At the r2SCAN+rVV10 level, KBa3PbBi (space group Pmc21, #26) shows a modulus of elasticity in shear of 7.2 GPa and a Young's modulus E of 18.5 GPa. According to DFT-r2SCAN, Lu2Y2FeCo3C4 (space group P-4m2) has an E_f of -0.4 eV/atom. According to PBEsol+DMFT at 600 K with a fixed double counting, paramagnetic, VMnC (space group P4/nmm, #129) (double counting: fixed, bands: pbesol, kelvin: 600) has a DMFT bandgap Eg in the PM phase of 0.0 eV, a largest persistent on-site moment along one axis in the paramagnetic DMFT solution of 2.57 Bohr magnetons and a largest single-axis instantaneous local moment from dynamical mean-field theory of 3.08 Bohr magnetons. At the DFT-r2SCAN level, SrZnSn (space group P63/mmc) shows a computed band-gap energy of 0.0 eV.